Simulation summary

Compound  Symmetry  Case  Method  Energy of the lowest unoccupied surface state below the CBM [eV]  Isotropic surface stress f (tensile positive) [N/m]
Ca3Ga2O6  I4/mmm  (101) surface, ending in GaO over O  DFT (r2SCAN)  0.13  2.0
LiBeSb  P63mc  (10-10) surface, ending in half a plane of Li over BeSb  DFT (r2SCAN)  0.43  -0.4